trigonal BGaP2 (No. 156) by r²SCAN => Debye temperature ΘD from the average sound velocity 623.2 K
rock-salt LiCl (Fm-3m) by GW (G0W0@LDA) => theoretical Eg (direct) 9.046 eV; vs measured: band gap 9.5 eV (NaCl structure, approximate value)